Task: estimate the LDA result for a neutral Si vacancy (next to 2 Ni, 4 Pt and 4 Si) in PtNiSi2 (P4mm) (32-atom cell, from the pure elements).
Answer: energy of formation 0.67 eV

Task: estimate the PBE result for a slab model of the (100) surface of ordered W₀.₈Mo₀.₂ (t_film ≈ 13 Å, surface ∥ parent {211}_cubic, outermost W → Co).
Answer: DOS within ~0.2 eV of EF 0.781 states/eV per atom

Q: What does r2SCAN give for germanium (110) (Ia3̄) (9.8 Å film with H-terminated surfaces)?
A: The conduction band minimum below the vacuum level is 4.34 eV.

Q: What does LDA give for a neutral Se monovacancy in SnGe₂SeTe₂ (P3m1) (24-atom supercell)?
A: The calculated HOMO-LUMO gap is 0.000 eV.

Q: What does PBE give for the (010) surface of Na2Te (Pnma) (7.2 Å film)?
A: The surface energy per unit area is 0.31 J/m².

Task: estimate the PBE result for the (11-20) surface of TiMoC (P3m1) (4.5 Å film).
Answer: work function Φ 3.53 eV

Q: What does MACE-MPA-0 (machine-learned potential) give for AlSc₂YN₄ (P2/m)?
A: The Voigt–Reuss–Hill shear modulus is 126.3 GPa, the aggregate Young's modulus Y (VRH) is 311.1 GPa, the highest zone-center phonon frequency of the computed cell is 681.8 cm⁻¹, the ν (Hill average) is 0.231, the longitudinal sound speed in the polycrystalline material is 8.797 km s⁻¹ and the vt (polycrystal) is 5.201 km s⁻¹.

Task: estimate the PBEsol result for SbBN₂ (112̄0) (R3m) (7.2 Å thick) (remark: doubtful: the cells may differ in a second way, such as a distortion that only some of them made, so their differences needn't come from the stated change).
Answer: conduction band minimum below the vacuum level 3.74 eV

Task: estimate the PBE result for willemite-II Si3N4 (I-43d).
Answer: relative permittivity εr (electronic contribution, averaged over directions) 4.696, long-wavelength refractive index n∞ averaged over polarisation directions 2.167 and Δn (ne − no) 0.000
In the lab, Si3N4 (amorphous) shows an electronic permittivity of 3.8 and a refractive index of 2.05.

Q: What does PBE give for GeSi5 (C2/m)?
A: The enthalpy of formation is 0.01 eV/atom.

Q: What does HSE06 give for a two-dimensional crystal of ZrPI (P3m1) (2 layers thick)?
A: The calculated electronic band gap is 1.04 eV.

Q: What does PBE give for the (100) surface of Ga4AlP5 (I-4m2) (3.9 Å film)?
A: The conduction band minimum below the vacuum level is 3.73 eV.

Task: estimate the AM05 result for B on the Ge site (site 3 of 5) in ordered Si₀.₅Ge₂.₅N₄ (Pm) (substitution level 1/10) (remark: doubtful).
Answer: cell spin magnetic moment 0.214 μB and largest local spin magnetic moment μ_spin 0.143 μB

Q: What does r2SCAN give for a neutral Co interstitial in Au5CoSn6 (P-3m1) (36-atom cell, from the pure elements)?
A: The energy of formation is 0.48 eV.

Task: estimate the PBEsol result for the (10-10) surface of wurtzite AlN (P63mc) (8.1 Å film).
Answer: mean NN distance 1.824 angstrom, slab thickness between the outermost nuclei 6.205 angstrom and shortest interatomic distance 1.770 angstrom

Q: What does PBEsol give for Zn₂NiPt (Pmmm)?
A: The enthalpy of formation is -0.41 eV/atom.

Q: What does PBE give for GaCuBaP₂ (100) (I4̄m2) (4.0 Å thick)?
A: The surface energy per unit area is 0.58 J/m².

Q: What does MACE-MPA-0 (machine-learned potential) give for ZnCdMgO₃ (P3m1)?
A: The elastic stiffness constant C44 is 23.08 GPa.

Task: estimate the PET-OMat-S (machine-learned potential) result for rutile vanadium(IV) oxide (001) (P4₂/mnm) (5.7 Å thick).
Answer: surface energy per unit area 1.23 J/m²

Task: estimate the PBEsol result for a neutral I monovacancy (site 2 of 2) in TlGeI₃ (Cmcm) (30-atom supercell).
Answer: calculated maximum bandgap in the neighbourhood of the Fermi energy 1.455 eV and calculated HOMO-LUMO gap 0.000 eV

Task: estimate the PBEsol result for NiNaSe₂ (001) (C2/c) (4.9 Å thick).
Answer: work function Φ 4.92 eV

Q: What does LDA give for a two-dimensional crystal of ordered Sn₀.₅Ge₀.₅Se (Pmc2₁) (3 layers thick) (remark: doubtful)?
A: The conduction band minimum below the vacuum level is 3.65 eV.

Q: What does LDA give for Ge₄Si₃C (P3m1)?
A: The calculated electronic band gap is 0.00 eV.

Task: estimate the PBE result for HfSr₂GeO₆ (Fm3̄m).
Answer: V/N 12.8 A^3/atom